Task: estimate the ωB97M-V//ωB97X-D3(BJ) result for the gas-phase dissociative ionization e⁻ + Ni(PF3)3 → Ni(PF3)2 + PF3⁺ + 2 e⁻ (remark: not checked against measurements).
Answer: thermochemical onset at 0 K 12.86 eV

Task: estimate the rev-vdW-DF2//r²SCAN+rVV10 result for the reaction Cl* + H* → HCl(g) (recombinative desorption) at the two atoms of one dimer (Ge-Cl and Ge-H) on otherwise H-covered Ge(001)-2×1, strained by +1.5% in its plane (2.64 nm² cell) (remark: r2SCAN+rVV10 missed its lab check on barriers; no saddle was found).
Answer: Ea 1.72 eV

Q: What does DD-r²SCAN give for the Li_Zn defect in IGZO (P2/m) (ordered cations, ground-state configuration in each charge state) (remark: not checked against measurements)?
A: The relaxation volume in charge state 0 is -0.4 Å³.

Q: What does rev-vdW-DF2 give for opening of the adsorbed cyclo[CCCHCHCH] ring into CHCHCHCC* on Si-terminated CoSi2(111) (remark: not checked against measurements)?
A: The reaction energy E_rxn, non-interacting separate adsorbates is 0.66 eV.